Calculated properties

Task: estimate the r²SCAN on r²SCAN+rVV10 geometries result for an O atom (in C2H5Cl2HfO2; bonded to C and Hf; accepting an H bond from O) of the adsorbed product of the step O-HfCl3* + glycol → O-HfCl2(OCH2CH2OH)* + HCl (earlier: HfCl4 binds at O-H and loses Cl as HCl) on hydroxylated α-cristobalite SiO2(101) (single silanols, 4.9 OH/nm²) (surface coverage 0.61 nm⁻²) (remark: the product may have lower forms).
Answer: Bader charge of O (ground state) -1.19 e, Bader charge of O (with the core hole, counting its charge) -0.70 e and adsorbate's gain of Bader electrons with the core hole (which overstates the charge transfer) 0.15

Q: What does r²SCAN on r²SCAN+rVV10 geometries give for an O atom (bonded to C and Si; O-C 1.42 Å, O-Si 1.64 Å) of intact adsorbed Si(OEt)4 on amorphous HfO2 bearing 6.7 OH groups per square nanometer (surface coverage 0.84 nm⁻²) (remark: one small patch, and a learned potential made the glass; a bond of the surface opens)?
A: The Bader charge of O (ground state) is -1.40 e, the Bader charge of O (with the core hole, counting its charge) is -0.79 e and the adsorbate's gain of Bader electrons with the core hole (which overstates the charge transfer) is 0.11.